| Compound | Space group | Case | Functional | Remark | Result |
|---|---|---|---|---|---|
| Ti₆PbSrO₁₄ | No. 6 | - | PBEsol | - | formation energy per atom -3.02 eV per atom |
| FeMn₇ | No. 225 | cobalt replacing manganese (next to 12 Mn), site fraction 1/28 | PBEsol | doubtful | net magnetic moment of the simulation cell (spin only) 1.326 μ_B |